## amorphous GaZnO_x (Ga/Zn = 1/5), Zn atom (bonded to 5 O; 2.86 Å from the defect) at interstitial H (charge +1; as a hydroxyl; nearest metals Ga at 2.5 Å, Zn at 2.6 Å, Zn at 2.9 Å, Zn at 2.9 Å and Zn at 3.0 Å)
LAK on r2SCAN geometries results
remark: such values missed their lab check; a learned potential made the glass; the sign means little, as η is near 1
quadrupole coupling C_Q of ⁶⁷Zn: -16.4 MHz

## amorphous GaZnO_x (Ga/Zn = 1/1), Zn atom (bonded to 3 O and 1 H; to 4 O without the defect; 1.69 Å from the defect) at interstitial H (charge -1; as H on metal; nearest metals Zn at 1.6 Å, Zn at 1.7 Å, Ga at 3.2 Å, Ga at 3.2 Å and Ga at 3.5 Å)
HSE06 on r2SCAN geometries results
remark: such values missed their lab check; a learned potential made the glass; usually not the lowest form at this charge; includes a lasting rearrangement of the glass
quadrupole coupling C_Q of ⁶⁷Zn: 10.8 MHz

## amorphous InZnO_x (In/Zn = 1/3), Zn atom (bonded to 4 O; 3.99 Å from the defect) at an O vacancy (charge 0; the missing O was bonded to 2 In and 1 Zn; nearest metals In at 2.0 Å, In at 2.1 Å, Zn at 2.6 Å, Zn at 2.8 Å and Zn at 3.4 Å)
HSE06 on r2SCAN geometries results
remark: such values missed their lab check; a learned potential made the glass; it may ionize in a larger cell
quadrupole coupling C_Q of ⁶⁷Zn: 20.5 MHz

## amorphous In-Ga-Zn oxide (In:Ga:Zn = 2:1:3), Zn atom (neighbours O at 1.92, 1.93 and 2.04 Å; H at 1.69 Å; nearest metal In at 2.76 Å; 1.69 Å from the defect) at an O vacancy holding one H (charge +1; as H on metal; the missing O was bonded to 1 In, 1 Ga and 1 Zn; nearest metals Zn at 1.9 Å, In at 2.2 Å, In at 3.0 Å, Zn at 3.1 Å and Zn at 3.1 Å)
LAK on r2SCAN geometries results
remark: such values missed their lab check; a learned potential made the glass; includes a lasting rearrangement of the glass
quadrupole coupling C_Q of ⁶⁷Zn: 15.9 MHz
field-gradient asymmetry η: 0.70

## amorphous GaZnO_x (Ga/Zn = 1/2), Zn atom (bonded to 4 O; 3.09 Å from the defect) at an O vacancy (charge 0; the missing O was bonded to 4 Zn; nearest metals Zn at 1.5 Å, Zn at 1.6 Å, Zn at 1.9 Å, Zn at 2.2 Å and Zn at 3.1 Å)
r2SCAN meta-GGA results
remark: such values missed their lab check; a learned potential made the glass
quadrupole coupling C_Q of ⁶⁷Zn: 32.6 MHz
field-gradient asymmetry η: 0.16

## amorphous In-Ga-Zn-O (In:Ga:Zn = 3:1:1), Zn atom (bonded to 3 O; 3.65 Å from the defect) at an O vacancy holding one H (charge -1; as H on metal; the missing O was bonded to 2 In and 2 Zn; nearest metals Zn at 1.8 Å, Zn at 1.9 Å, In at 2.1 Å, In at 2.6 Å and Zn at 3.7 Å)
r2SCAN meta-GGA results
remark: such values missed their lab check; a learned potential made the glass; it may ionize in a larger cell; metals trap two of the electrons, and in HSE06 such forms are almost never as stable as charge +1
quadrupole coupling C_Q of ⁶⁷Zn: 19.0 MHz
field-gradient asymmetry η: 0.24

## amorphous In-Ga-Zn-O (In:Ga:Zn = 2:3:1), Zn atom (bonded to 4 O; 3.43 Å from the defect) at an O vacancy (charge +2; the missing O was bonded to 1 In and 2 Ga; nearest metals Ga at 2.4 Å, In at 2.5 Å, Ga at 3.4 Å, In at 3.4 Å and Ga at 3.4 Å)
HSE06 on r2SCAN geometries results
remark: such values missed their lab check; a learned potential made the glass; includes a lasting rearrangement of the glass
quadrupole coupling C_Q of ⁶⁷Zn: 15.8 MHz

## amorphous In-Ga-Zn-O (In:Ga:Zn = 1:4:1), Zn atom (bonded to 4 O; to 5 O without the defect; 2.24 Å from the defect) at an O vacancy (charge +2; the missing O was bonded to 1 In, 1 Ga and 1 Zn; nearest metals Zn at 2.2 Å, In at 2.4 Å, Ga at 2.7 Å, Ga at 3.2 Å and Ga at 3.8 Å)
LAK on r2SCAN geometries results
remark: such values missed their lab check; a learned potential made the glass
quadrupole coupling C_Q of ⁶⁷Zn: -10.8 MHz